Calculated properties

- La-Pd-In compound La5Pd2In19 in P4/mmm: r²SCAN (remark: metallic, and in good metals electrons carry most of the heat) Pugh's ductility index (B/G) 1.89, longitudinal speed of sound 3.67 km s⁻¹, sound velocity vT (shear mode) 2.04 km s⁻¹, vm 2.27 km s⁻¹, T_Debye 229 K, glass limit of κ_lat 0.49 W/(m K)